Task: estimate the DFT-PBEsol result for WNiIrCo (Ama2).
Answer: density of states N(E) averaged over approximately E_F ± 0.4 eV 0.877 states/eV per atom, near-E_F spin polarization -8.79 %, highest spin magnetic moment among all atomic sites 0.326 μB and WIr₂Co–WNi₂Co mixing energy (Ama2 endmembers as reference) 21.37 meV/atom